First-principles data

OH-terminated bixbyite In$_{2}$O$_{3}$(111) with a bridging OH density of 3.4 nm⁻², surface In atom (bonded to 5 O, and to O of the adsorbate; 1.4 Å below the adsorbate-free surface's top heavy atom; one of 2 alike) beside the adsorbed product of the step O-H* + Ti(OiPr)4 → O-Ti(OiPr)3* + iPrOH, adsorbate coverage of 0.56 per nm² by PBEsol ΔSCF on r2SCAN+rVV10 geometries (remark: its lab check passed, but had no case like this; the product may have lower forms) -> In 3d5/2 BE shift from the substrate signal 0.16 eV